{"formula": "TaNbAsP", "sg": "Pm", "case": "(2,2) superlattice", "xc": "r2SCAN", "calculated electronic band gap [eV]": 0.0}
{"formula": "K2Na2PoTe", "sg": "P4/nmm", "case": "2 + 2 superlattice", "xc": "PBEsol", "elastic Debye temperature θD [K]": 161.8}